monoclinic Au6Sn2Ge (C2/m) was studied in DFT (r2SCAN), where its unscreened Drude plasma frequency ħω_p equals 5.41 eV, its unscreened plasma energy (minimum over polarisation directions) equals 5.11 eV, its lowest plasmon energy equals 11.22 eV, its −ε_1/ε_2 at 633 nm equals 0.82, its solar energy absorption of an opaque layer equals 26 % and its daylight transmittance of a 10 nm film equals 21 %.

Within r2SCAN+rVV10, KAuI2Br (I4/mmm) is found to have an average QTAIM charge of K of 0.90 e, an average QTAIM charge of Au of 0.16 e, an average QTAIM charge of I of -0.29 e and an average QTAIM charge of Br of -0.47 e.